With r²SCAN+rVV10, we obtain for Pr2CoN3 (space group Immm, No. 71) a ΔH_f of -1.09 eV atom⁻¹.
With r²SCAN, we obtain for CeAu4Zn2 (space group I4/mmm, No. 139) a ΔH_f of -0.54 eV atom⁻¹.